- (010)-oriented AlBa2S4 surface (#2), outermost layer Ba, subsurface Ba and 3 S: r2SCAN+rVV10 surface energy 0.43 J/m²
- (11-1)-oriented SnCsSe3 surface (#2), outermost layer Se, subsurface Se and SnSe: r2SCAN+rVV10 surface energy 0.26 J/m²
- (10-11)-oriented strontium digallide surface (#191), outermost layer Ga, subsurface Sr: r2SCAN meta-GGA surface energy 0.83 J/m²
- BaNi3V2O8(OH)2 (R-3m), (0001) surface, ending in half a plane of BaO2 over H: r2SCAN+U surface energy 0.69 J/m²